Calculations on Zn₂EuSb₂ [P-3m1, no. 164] with DFT (PBEsol) yield a heat of formation of -0.5 eV atom⁻¹.

With DFT (PBEsol), we obtain for ZrGe2Si3N8 [Cc] a heat of formation of -0.8 eV atom⁻¹.